Task: estimate the DFT-r2SCAN result for an O atom (bonded to 1 Ga and 2 Zn; 2.95 Å from the defect) at an O vacancy holding one H (charge +1; as H on metal; the missing O was bonded to 3 In; nearest metals In at 2.1 Å, In at 2.1 Å, In at 2.2 Å, Zn at 2.9 Å and Ga at 3.4 Å) in amorphous InGaZnO4 (cooled at 3 K/ps) (remark: such values missed their lab check; a learned potential made the glass).
Answer: ¹⁷O QCC (C_Q) 4.81 MHz and ηQ 0.28